Compound & Symmetry & Case & Method & Remark & Result \\
\hline
Cu₂Bi₂TiO₄SeS & Cmcm, No. 63 & - & DFT (r2SCAN) & - & volume per atom 14.8 A^3/atom \\
AlB2-type HfB₂ & - & ε = +3% along [11̄00], all other strain components zero & DFT (r2SCAN) & - & mean density of states in a window of roughly ±0.2 eV centred on EF 0.104 states/eV per atom; energy difference ΔE with respect to the unstrained lattice 16.12 meV per atom; longitudinal stress in uniaxial tension (+) or compression (−) 16.93 GPa \\
Pt₃Ir₂CuAl₆ & Cmmm, No. 65 & - & DFT (r2SCAN) & - & mean density of states in a window of roughly ±0.4 eV centred on EF 0.243 states/eV per atom \\
AgInCdSiSe₄ & I4̄, No. 82 & - & vdW-DF3-opt1 & - & volume per atom 28.3 A^3/atom \\
Cr₅Rh & P4/mmm, No. 123 & - & SevenNet-0 (machine-learned potential) & - & formation energy per atom -0.04 eV/atom \\
NaMgSb & P4/nmm, No. 129 & ε = +2% along [110], all other strain components zero & DFT (PBEsol) & - & hole eff. mass (directional harmonic avg.) 0.392 m0; energy difference ΔE with respect to the unstrained lattice 1.181 meV per atom; longitudinal stress in uniaxial tension (+) or compression (−) 0.873 GPa \\
Cs2AuBi & Cmcm & - & MS2 & doubtful: the result may owe much to the strain of another method's geometry & calculated Eg (direct) 1.018 eV \\
Sn3ZnTe4 & R-3m & - & DFT (r2SCAN) & - & mean density of states in a window of roughly ±0.2 eV centred on EF 0.133 states/eV per atom \\
Na₃TaF₈ & C2/c, No. 15 & at 8 GPa & DFT (r2SCAN) & - & d_max from Ta to its first coordination shell 2.040 Å; volume change -10.71 % \\
MnCN₂ & P6₃/mmc, No. 194 & - & DFT (r2SCAN) & not the ground state & volume per atom 11.6 A^3/atom \\
Fe₆BGe₂ & P6̄2m, No. 189 & - & DFT (r2SCAN) & - & volume per atom 11.4 A^3/atom \\
PbSnS2 & Amm2 & +2% biaxial strain in the (001) plane, other dimensions held & HISS & doubtful: the k-points may have missed a band edge, or a crossing of bands & calculated Eg (direct) 1.946 eV \\
Pt₃Fe₄ & R3, No. 146 & - & r²SCAN+rVV10 & - & formation energy per atom -0.21 eV/atom \\
K2NiF4-type Rb₂NiF₄ & - & moments aligned ↑↑↓ & DFT (PBEsol) & - & largest local spin magnetic moment μ_spin 1.699 μ_B; total energy relative to the ferromagnetically initialised calculation 0.015 meV per Ni atom \\
LaPtGaSi & Cmcm & - & DFT (PBEsol) & - & mean density of states in a window of roughly ±0.2 eV centred on EF 0.446 states/eV per atom; GH 56.07 GPa; isotropic Young's modulus in the Voigt–Reuss–Hill (VRH) scheme 144.1 GPa; ν_VRH 0.284; polycrystalline longitudinal sound velocity 4.565 km/s; shear sound speed (polycrystalline) 2.506 km/s \\
orthorhombic CsPbBr3 & Pnma & -0.5% biaxial strain in the (010) plane & DFT (r2SCAN) & - & d_max from Pb to its first coordination shell 3.231 Å; lattice strain perpendicular to the (010) planes 0.419 % \\
PbZnSTe & R3m, No. 160 & at 0.5 GPa & DFT (PBEsol) & - & volume per atom 23.8 A^3/atom \\
ordered Hf₀.₅Zr₀.₅NiSi₂ & P4mm, No. 99 & at 6 GPa & DFT (r2SCAN) & - & volume per atom 14.4 A^3/atom \\
Mg2PbZnS4 & P3m1 & - & DFT (PBEsol) & - & volume per atom 24.1 A^3/atom \\
Ca3YCr4O12 & Pm & - & PBE+U & - & formation energy per atom -2.77 eV/atom \\
Cs2NaVClF5 & I4mm & spins alternating (110) planes & DFT (PBEsol) & - & crystallographic density Dx 4.161 g/cm3; mean nearest-neighbour distance 2.264 Å \\
InTeO₃H & P1̄, No. 2 & - & DFT (r2SCAN) & - & electron band mass 0.49 m0 \\
TiAu₂ & I4/mmm, No. 139 & under biaxial strain of +1.5% in the (110) plane & DFT (r2SCAN) & - & magnetic moment 0.20 Bohr magnetons per atom \\
CoPd₂Zn & P4mm, No. 99 & under biaxial strain of +1.5% in the (001) plane & r²SCAN+SOC & doubtful: the run may have ended in a false, metastable or unconverged electronic or spin state & mean density of states in a window of roughly ±0.2 eV centred on EF 0.775 states/eV per atom; largest local spin magnetic moment μ_spin 1.910 μ_B; largest absolute orbital contribution to an atom's magnetic moment 0.097 μ_B \\
C₁₄H₂₄N₂NiO₁₅P₄ & C2/c, No. 15 & at 1.5 GPa & M08-SO & - & magnetic moment 0.03 Bohr magnetons per atom \\
TaMn₃Pd₁₂ & P4/mmm, No. 123 & - & SevenNet-0 (machine-learned potential) & - & formation energy per atom -0.30 eV/atom \\
ordered In₀.₅Al₀.₅Cl₃ & C2, No. 5 & +1.5% uniaxial strain parallel to [100] & r²SCAN+rVV10 & - & volume per atom 24.3 A^3/atom \\
YAgAl & P6̄2m, No. 189 & - & PET-OMat-S (machine-learned potential) & - & formation energy per atom -0.44 eV/atom \\
Ba₂FePbO₆ & P4/mmm, No. 123 & - & HSEsol & - & magnetic moment 0.39 Bohr magnetons per atom \\
SnSi₂C₃ & P3m1, No. 156 & - & r²SCAN+rVV10 & - & mean density of states in a window of roughly ±0.2 eV centred on EF 0.201 states/eV per atom \\
C₃₂H₁₆B₂Co₂O₈ & P1̄, No. 2 & - & optB86b-vdW & - & calculated Eg (direct) 1.598 eV \\
NbW2MoS8 & P3m1 & - & r²SCAN+rVV10 & - & lattice parameter a 3.212 Å; c 24.76 Å; crystallographic density Dx 6.104 g/cm3; mean nearest-neighbour distance 2.422 Å; shortest S–neighbor distance in the first coordination shell 2.412 Å; d_max from S to its first coordination shell 2.447 Å \\